HSE06-D3(BJ)//r2SCAN+rVV10 gives the etch step *ZrF4 + *O + HF(g) + HF(g) → *ZrF4-F + *O-H + HF(g) (HF splitting its H-F bond over ZrF4 and O, with a second HF as the proton's relay) on fluorinated monoclinic ZrO2(-111), with 18.0 F per nm² (at a site with one Zr that starts bonded to O at 1.97, O at 1.99, O at 2.24, F at 2.02, F at 2.07, F at 2.16 and F at 2.36 Å, 1.33 nm² cell) (remark: the surface is metastable, as it has a lower form) a lowest unoccupied orbital energy ε_LUMO of the slab relative to E_vac (post-step, any volatile product removed) of -4.86 eV.
r2SCAN+rVV10 gives the etch step (*Ge)2GeF2 + HF(g) + H2O(g) → (*Ge)GeF3 + *GeH + H2O(g) (HF breaking the Ge-Ge back bond, with H2O as the proton's relay; once the site has reacted with 1 HF) on hydrogen-terminated germanium (111) with one Ge-H bond per top-layer atom (1.25 nm² surface cell) (remark: its k-points omit Γ, so the gap may be too wide) a lowest unoccupied orbital energy ε_LUMO of the slab relative to E_vac (post-step, any volatile product removed) of -3.96 eV.